DFT results

- AuSn(101̄1) [P6₃/mmc]/LaPd₃(100) [Pm3̄m]: r2SCAN+rVV10 interface separation energy 2.82 J m-2, shortest distance across the interface 2.64 Å, work function of AuSn minus that of LaPd₃ -0.420 eV
- CoAl(110) [Pm3̄m]/ZrRh₃(110) [Pm3̄m]: r2SCAN+rVV10 interface separation energy 4.49 J m-2, shortest distance across the interface 2.49 Å, work function of CoAl minus that of ZrRh₃ 0.539 eV
- Hf8CN4 (space group R-3m): r²SCAN bulk modulus B 205 GPa
- Au/SiGe(001) stack: r²SCAN energy per unit interface area 0.437 J m-2